We ran r2SCAN on CaPt3Ga4 (#123) and found that its ⟨q_Bader⟩(Ca) is 1.47 e, its ⟨q_Bader⟩(Pt) is -1.36 e and its ⟨q_Bader⟩(Ga) is 0.65 e.